First-principles data

Compound	System	Functional	Remark	Result
TiN(111) with 1 ML O on the next N sites, H on 1/3 of the O, and adsorbed MoCl5	intact molecule, surface coverage 1.08 nm^-2	vdW-DF2	an idealized termination; a bond of the surface opens	shortest bond length between an Cl atom of the adsorbate and an Ti atom of the surface 2.45 angstrom
SiCl3CH3(ads) on TiSi(210) (Si-term., b < c < a)	-	rev-vdW-DF2	-	closest Cl(ads)–Ti(surf) contact 2.70 angstrom; C–H bond distance in the adsorbate 1.10 angstrom; C–Si bond distance in the adsorbate 1.84 angstrom; d_max(Si-Cl) within the adsorbate 2.11 angstrom
SiMeCl3 adsorbed on hydroxylated anatase TiO2(001), with 4.7 terminal OH per nm²	intact molecule, surface coverage 0.78 nm^-2	r2SCAN+rVV10	the real surface's reconstruction is left out	shortest bond length between an Cl atom of the adsorbate and an Ti atom of the surface 2.49 angstrom; shortest bond length between an Si atom of the adsorbate and an O atom of the surface 1.66 angstrom; minimum H-bond length, surface O-H···Cl (H···acceptor distance) 2.35 angstrom; largest change in d(Si–Cl) from the free to the adsorbed molecule 0.291 angstrom; largest change in d(Si–C) from the free to the adsorbed molecule 0.014 angstrom; largest change in d(C–H) from the free to the adsorbed molecule -0.004 angstrom
SiCl2I2 adsorbed on Si/Ti-terminated C54-TiSi2(131) (axes a < b < c)	-	rev-vdW-DF2	an adsorbate has partly split; some starts fell apart, so it may be short-lived	closest Cl(ads)–Ti(surf) contact 2.44 angstrom; closest Si(ads)–Ti(surf) contact 2.70 angstrom; d_min(Si_ads-Si_surf) 2.91 angstrom; closest I(ads)–Ti(surf) contact 2.73 angstrom; closest I(ads)–Si(surf) contact 2.84 angstrom; d_max(Cl-Si) within the adsorbate 2.37 angstrom